Calculated properties

Formula; Space group; Case; Method; Remark; E_form [eV]
Ti2CoNiSi2; Pmc2_1, No. 26; Ni_Ti (q = 0) center (next to 4 Co, 2 Ni and 5 Si), pure-element reservoirs, 24-atom supercell; DFT-PBEsol; -; 1.73
Sr2AgGa; P4/mmm, No. 123; Ag_Ga (q = 0) center, pure-element reservoirs, 32-atom supercell; DFT-r2SCAN; -; 0.22
Ba2Pt3PdGa4; C222, No. 21; Pt_Ga (q = 0) center (site 2 of 3), pure-element reservoirs, 30-atom supercell; PET-MAD-S 1.6 (machine-learned potential); -; 0.57
Ag5Al; P4/mmm, No. 123; Al_Ag (q = 0) center (site 3 of 3), supercell of 24 atoms, under silver-rich conditions; DFT-PBEsol; -; -0.14
TiMo3S7Se; Pm; neutral S vacancy (site 7 of 7), 24-atom cell, from the pure elements; MACE-MPA-0 (machine-learned potential); doubtful: it includes the strain energy of another functional's geometry; 2.49
TaNi7As2; I4/mmm, No. 139; V_Ta (q = 0) center, pure-element reservoirs, 50-atom supercell; DFT-PBEsol; -; 2.15
BaRhPtIn2; P4/nmm; neutral Ba vacancy, 30-atom cell, from the pure elements; r²SCAN+SOC; doubtful: it includes the strain energy of another functional's geometry; 3.73
In7GaP6As2; Pm, No. 6; V_In (q = 0) center (site 7 of 7), pure-element reservoirs, 32-atom supercell; MS0; doubtful: it includes the strain energy of another functional's geometry; 3.90
Li2PbGeSe4; I-42m, No. 121; Pb_Se (q = 0) center, pure-element reservoirs, 32-atom supercell; DFT-HSE06; doubtful: it includes the strain energy of another functional's geometry; 2.82
Al6N2P3As; Cm, No. 8; V_P (q = 0) center (site 2 of 3), pure-element reservoirs, 36-atom supercell; DFT-r2SCAN; -; 3.41
RhPd3; Pm-3m, No. 221; V_Rh (q = 0) center, supercell of 32 atoms, under rhodium-rich conditions; r²SCAN+SOC; -; 0.97
Mg3Y3IrAgCu; P3; neutral Cu-on-Mg antisite, 27-atom cell, from the pure elements; DFT-HSE06; doubtful: it includes the strain energy of another functional's geometry; 0.27
ZrTi2O6; C2, No. 5; Zr_Ti (q = 0) center, pure-element reservoirs, 36-atom supercell; DFT-HSE06; doubtful: it includes the strain energy of another functional's geometry; -0.34
Hf5Ga2C3; C2/m, No. 12; V_C (q = 0) center (site 1 of 2), pure-element reservoirs, 30-atom supercell; DFT-HSE06; doubtful: it includes the strain energy of another functional's geometry; 3.56
Mg6Sn5Bi; C2/m, No. 12; V_Mg (q = 0) center (next to 2 Bi, 4 Mg and 6 Sn), pure-element reservoirs, 24-atom supercell; DFT-PBEsol; doubtful; 0.49
MgGa3; Pm-3m, No. 221; V_Mg (q = 0) center, supercell of 32 atoms, under gallium-rich conditions; DFT-HSE06; doubtful: it includes the strain energy of another functional's geometry; 0.09
InAlPSb; P2_1/m, No. 11; P_Sb (q = 0) center, pure-element reservoirs, 32-atom supercell; DFT-HSE06; doubtful: it includes the strain energy of another functional's geometry; -0.25
Ba3CaMg2; P4/mmm, No. 123; V_Ba (q = 0) center (8-fold site), pure-element reservoirs, 24-atom supercell; r²SCAN+SOC; doubtful: it includes the strain energy of another functional's geometry; 1.64
PtPdAg14; Amm2, No. 38; V_Ag (q = 0) center (site 5 of 7), pure-element reservoirs, 32-atom supercell; DFT-r2SCAN; -; 1.12
Pb6STe5; P-1; neutral S-on-Te antisite (site 3 of 3), 24-atom cell, from the pure elements; DFT (LDA); doubtful: it includes the strain energy of another functional's geometry; -0.23
HfZr2TaN4; P-6m2, No. 187; Zr_Hf (q = 0) center, pure-element reservoirs, 32-atom supercell; DFT-r2SCAN; -; -0.02
TiGeO4; Cmmm; neutral H interstitial, 24-atom cell, from the pure elements; DFT (LDA); doubtful: it includes the strain energy of another functional's geometry; -0.27
SrPbTeO6; P312, No. 149; V_O (q = 0) center, pure-element reservoirs, 27-atom supercell; DFT-r2SCAN; -; 2.48
Ca2BiAs; P4/mmm, No. 123; V_Bi (q = 0) center, pure-element reservoirs, 32-atom supercell; DFT (LDA); doubtful: it includes the strain energy of another functional's geometry; 1.36
V5P3; P63/mcm; neutral V vacancy (8-fold site), 32-atom cell, P-rich; DFT-r2SCAN; -; -0.22
TiGe3O8; P2/m, No. 10; V_O (q = 0) center (site 4 of 4), pure-element reservoirs, 48-atom supercell; DFT-PBEsol; -; 4.92
Y8GeAs4S3; R-3m, No. 166; V_Y (q = 0) center (next to 3 As, 1 Ge and 2 S), pure-element reservoirs, 32-atom supercell; r²SCAN-L; doubtful: it includes the strain energy of another functional's geometry; 4.00
NbRuGe; P-6m2, No. 187; Ru_Nb (q = 0) center, pure-element reservoirs, 36-atom supercell; DFT-PBEsol; doubtful; 1.04
TiWCo8Al2; P3m1; neutral Ti-on-Co antisite (site 2 of 4), 36-atom cell, from the pure elements; MACE-MPA-0 (machine-learned potential); -; -0.15
FeRh4AuGa2; P4/mmm, No. 123; Rh_Ga (q = 0) center (next to 4 Fe and 8 Rh), pure-element reservoirs, 32-atom supercell; r²SCAN-L; doubtful: it includes the strain energy of another functional's geometry; 2.11
RuFeP4; P2/m, No. 10; Ru_Fe (q = 0) center, pure-element reservoirs, 24-atom supercell; DFT (LDA); doubtful: it includes the strain energy of another functional's geometry; -0.05
In5As2Sb3; Cm, No. 8; O_i (q = 0) center, pure-element reservoirs, 30-atom supercell; DFT-HSE06; doubtful: it includes the strain energy of another functional's geometry; -0.84